crystal, case, theory, remark, result
"amorphous multicomponent oxide with In, Ga and Zn cations in a mole ratio of 2:1:1", "O atom (bonded to 3 In and 1 Zn; 3.52 Å from the defect) at an O vacancy (charge +2; the missing O was bonded to 1 In and 2 Ga; nearest metals In at 2.0 Å, Ga at 2.6 Å, Ga at 2.7 Å, Zn at 3.1 Å and Zn at 3.3 Å)", HSE06 on r²SCAN geometries, such values missed their lab check; a learned potential made the glass, oxygen-17 quadrupolar coupling C_Q 1.67 MHz
"amorphous multicomponent oxide with In, Ga and Zn cations in a mole ratio of 4:1:1", "O atom (bonded to 2 In and 2 Ga; 3.64 Å from the defect) at interstitial H (charge -1; as H on metal; nearest metals Zn at 1.6 Å, In at 1.8 Å, In at 3.0 Å, Ga at 3.2 Å and In at 3.2 Å)", r2SCAN meta-GGA, such values missed their lab check; a learned potential made the glass; usually not the lowest form at this charge, oxygen-17 quadrupolar coupling C_Q -2.41 MHz; η (EFG) 0.62
glassy InGaZnO4, "O atom (bonded to 2 In and 2 Zn; 3.98 Å from the defect) at an O vacancy (charge +2; the missing O was bonded to 2 In and 2 Zn; nearest metals Zn at 2.2 Å, In at 2.4 Å, In at 2.4 Å, Ga at 3.0 Å and Zn at 3.5 Å)", LAK on r²SCAN geometries, such values missed their lab check; a learned potential made the glass; includes a lasting rearrangement of the glass, oxygen-17 quadrupolar coupling C_Q -2.35 MHz
In-Ga-O in the amorphous phase (In:Ga at. ratio 2:1), "O atom (bonded to 2 In and 1 Ga; 2.63 Å from the defect) at interstitial H (charge -1; as H on metal; nearest metals Ga at 1.8 Å, In at 1.8 Å, In at 2.9 Å, Ga at 3.0 Å and Ga at 3.3 Å)", HSE06 on r²SCAN geometries, "such values missed their lab check; a learned potential made the glass; usually not the lowest form at this charge; the sign means little, as η is near 1", oxygen-17 quadrupolar coupling C_Q -4.16 MHz
"amorphous multicomponent oxide with In, Ga and Zn cations in a mole ratio of 10:1:1", "O atom (bonded to 3 In; 3.88 Å from the defect) at interstitial H (charge -1; as H on metal; nearest metals In at 1.9 Å, In at 1.9 Å, In at 2.4 Å, Zn at 2.7 Å and In at 3.0 Å)", r2SCAN meta-GGA, such values missed their lab check; a learned potential made the glass; usually not the lowest form at this charge, oxygen-17 quadrupolar coupling C_Q 6.06 MHz; η (EFG) 0.18
amorphous In-Ga-Zn oxide (In:Ga:Zn = 1:1:4), "O atom (bonded to 1 In, 1 Ga and 1 Zn at 1.83 to 2.18 Å), defect-free, quenched sample 2", HSE06 on r²SCAN geometries, such values missed their lab check; a learned potential made the glass, oxygen-17 quadrupolar coupling C_Q 5.42 MHz
amorphous In2O3, "O atom (bonded to 4 In at 2.13 to 2.28 Å), defect-free, quenched sample 1", r2SCAN meta-GGA, such values missed their lab check; a learned potential made the glass, oxygen-17 quadrupolar coupling C_Q -1.04 MHz; η (EFG) 0.32
"amorphous multicomponent oxide with In, Ga and Zn cations in a mole ratio of 2:3:1", "O atom (bonded to 1 In, 1 Ga and 1 Zn at 1.80 to 2.15 Å), defect-free, quenched sample 1", HSE06 on r²SCAN geometries, such values missed their lab check; a learned potential made the glass, oxygen-17 quadrupolar coupling C_Q 4.03 MHz
"amorphous multicomponent oxide with In, Ga and Zn cations in a mole ratio of 2:2:1", "O atom (bonded to 1 In, 1 Ga and 3 Zn; to 1 Ga and 2 Zn without the defect; 2.56 Å from the defect) at interstitial H (charge -1; as H on metal; nearest metals Zn at 1.7 Å, Ga at 1.7 Å, Ga at 3.1 Å, Ga at 3.4 Å and Zn at 3.5 Å)", LAK on r²SCAN geometries, such values missed their lab check; a learned potential made the glass; usually not the lowest form at this charge, oxygen-17 quadrupolar coupling C_Q 1.91 MHz
In-Ga-O in the amorphous phase (In:Ga at. ratio 1:1), "O atom (bonded to 2 In and 1 Ga at 1.89 to 2.14 Å), defect-free, quenched sample 4", HSE06 on r²SCAN geometries, such values missed their lab check; a learned potential made the glass, oxygen-17 quadrupolar coupling C_Q 4.98 MHz
In-Ga-O in the amorphous phase (In:Ga at. ratio 3:1), "O atom (bonded to 3 In and 1 Ga; 2.94 Å from the defect) at interstitial H (charge +1; as a hydroxyl; nearest metals In at 2.6 Å, In at 2.7 Å, In at 2.8 Å, In at 2.9 Å and In at 3.0 Å)", HSE06 on r²SCAN geometries, such values missed their lab check; a learned potential made the glass; includes a lasting rearrangement of the glass, oxygen-17 quadrupolar coupling C_Q 2.53 MHz
amorphous Ga-Zn oxide (Ga:Zn = 1:5), "O atom (bonded to 4 Zn; to 5 Zn without the defect; 3.94 Å from the defect) at an O vacancy holding one H (charge -1; as H on metal; the missing O was bonded to 4 Zn; nearest metals Zn at 1.8 Å, Zn at 1.8 Å, Zn at 2.2 Å, Zn at 2.7 Å and Zn at 3.3 Å)", HSE06 on r²SCAN geometries, "such values missed their lab check; a learned potential made the glass; metals trap two of the electrons, and in HSE06 such forms are almost never as stable as charge +1; the sign means little, as η is near 1", oxygen-17 quadrupolar coupling C_Q -1.99 MHz
"amorphous multicomponent oxide with In, Ga and Zn cations in a mole ratio of 2:1:2", "O atom (bonded to 1 In, 1 Ga and 1 Zn; 2.47 Å from the defect) at an O vacancy (charge 0; the missing O was bonded to 2 In and 2 Zn; nearest metals Zn at 1.8 Å, In at 1.9 Å, Zn at 2.2 Å, In at 2.5 Å and In at 2.9 Å)", r2SCAN meta-GGA, such values missed their lab check; a learned potential made the glass; it may ionize in a larger cell, oxygen-17 quadrupolar coupling C_Q -2.51 MHz; η (EFG) 0.82
"amorphous multicomponent oxide with In, Ga and Zn cations in a mole ratio of 4:2:3", "O atom (bonded to 1 Ga and 2 Zn; 3.46 Å from the defect) at interstitial H (charge -1; as a hydroxyl; nearest metals Zn at 2.4 Å, Ga at 2.5 Å, Zn at 3.0 Å, In at 3.2 Å and Ga at 3.3 Å)", LAK on r²SCAN geometries, "such values missed their lab check; a learned potential made the glass; it may ionize in a larger cell; metals trap two of the electrons, and in HSE06 such forms are almost never as stable as charge +1; includes a lasting rearrangement of the glass; the sign means little, as η is near 1", oxygen-17 quadrupolar coupling C_Q 4.84 MHz
"amorphous multicomponent oxide with In, Ga and Zn cations in a mole ratio of 3:1:2", "O atom (bonded to 2 In and 1 Ga at 1.82 to 2.16 Å), defect-free, quenched sample 1", r²SCAN with semicore states, such values missed their lab check; a learned potential made the glass, oxygen-17 quadrupolar coupling C_Q 4.33 MHz
"amorphous multicomponent oxide with In, Ga and Zn cations in a mole ratio of 1:1:2", "O atom (bonded to 2 In and 1 Zn; 3.59 Å from the defect) at interstitial H (charge +1; as a hydroxyl; nearest metals Zn at 2.3 Å, In at 2.6 Å, In at 2.8 Å, Ga at 2.8 Å and Zn at 3.3 Å)", r2SCAN meta-GGA, such values missed their lab check; a learned potential made the glass, oxygen-17 quadrupolar coupling C_Q 5.80 MHz; η (EFG) 0.13
amorphous Ga2O3, "O atom (bonded to 3 Ga; 3.75 Å from the defect) at an O vacancy (charge +2; the missing O was bonded to 3 Ga; nearest metals Ga at 1.9 Å, Ga at 2.1 Å, Ga at 2.3 Å, Ga at 3.0 Å and Ga at 3.1 Å)", LAK on r²SCAN geometries, such values missed their lab check; a learned potential made the glass; includes a lasting rearrangement of the glass, oxygen-17 quadrupolar coupling C_Q 4.92 MHz
"amorphous multicomponent oxide with In, Ga and Zn cations in a mole ratio of 2:1:3", "O atom (bonded to 3 In and 1 Ga; 3.97 Å from the defect) at an O vacancy holding one H (charge +1; as H on metal; the missing O was bonded to 2 In and 1 Zn; nearest metals Zn at 1.8 Å, In at 2.0 Å, In at 2.3 Å, In at 3.3 Å and Zn at 3.5 Å)", r2SCAN meta-GGA, such values missed their lab check; a learned potential made the glass, oxygen-17 quadrupolar coupling C_Q 2.65 MHz; η (EFG) 0.50
amorphous In-Ga-Zn oxide (In:Ga:Zn = 1:3:6), "O atom (bonded to 1 Ga and 3 Zn; 2.81 Å from the defect) at interstitial H (charge -1; as a hydroxyl; nearest metals Ga at 2.4 Å, Zn at 2.5 Å, Zn at 2.6 Å, Zn at 2.7 Å and Ga at 2.9 Å)", LAK on r²SCAN geometries, "such values missed their lab check; a learned potential made the glass; metals trap two of the electrons, and in HSE06 such forms are almost never as stable as charge +1; includes a lasting rearrangement of the glass", oxygen-17 quadrupolar coupling C_Q 1.87 MHz
In-Ga-O in the amorphous phase (In:Ga at. ratio 1:2), "O atom (bonded to 1 In and 2 Ga; 3.30 Å from the defect) at an O vacancy (charge +2; the missing O was bonded to 4 Ga; nearest metals Ga at 2.1 Å, Ga at 2.1 Å, Ga at 2.1 Å, Ga at 2.2 Å and Ga at 3.3 Å)", HSE06 on r²SCAN geometries, such values missed their lab check; a learned potential made the glass, oxygen-17 quadrupolar coupling C_Q 6.02 MHz
amorphous In-Zn oxide (In:Zn = 1:3), "O atom (bonded to 1 In and 4 Zn; 3.11 Å from the defect) at an O vacancy holding one H (charge -1; as H on metal; the missing O was bonded to 1 In and 3 Zn; nearest metals Zn at 1.5 Å, Zn at 1.7 Å, Zn at 1.8 Å, Zn at 2.6 Å and Zn at 2.9 Å)", LAK on r²SCAN geometries, "such values missed their lab check; a learned potential made the glass; metals trap two of the electrons, and in HSE06 such forms are almost never as stable as charge +1", oxygen-17 quadrupolar coupling C_Q 2.09 MHz